Computed values

A neutral In antisite on the Mg site (InMg) in tetragonal magnesium indium selenide (MgIn₂Se₄) (space group #111) (supercell of 28 atoms) was studied in r²SCAN, where its mean radial displacement of the defect's first coordination shell (positive outward) equals 0.040 angstrom and its largest displacement magnitude among host-lattice atoms equals 0.044 angstrom.
Within r²SCAN, a neutral vacancy on the Ca sublattice (VCa) in hexagonal CaNi₃Al₂ (space group #191) (supercell of 36 atoms) is found to have a mean radial displacement of the defect's first coordination shell (positive outward) of 0.041 angstrom and a largest displacement magnitude among host-lattice atoms of 1.249 angstrom.
Within r²SCAN, a neutral vacancy on the Ni sublattice (VNi) (site 3 of 3) in tetragonal PtNi₃ (space group #139) (supercell of 32 atoms) is found to have a mean radial displacement of the defect's first coordination shell (positive outward) of -0.020 angstrom and a largest displacement magnitude among host-lattice atoms of 0.039 angstrom.
Within r²SCAN, a neutral vacancy on the Se sublattice (VSe) in tetragonal Sc₅Se₄ (space group #87) (supercell of 27 atoms) is found to have a mean radial displacement of the defect's first coordination shell (positive outward) of -0.050 angstrom and a largest displacement magnitude among host-lattice atoms of 0.109 angstrom.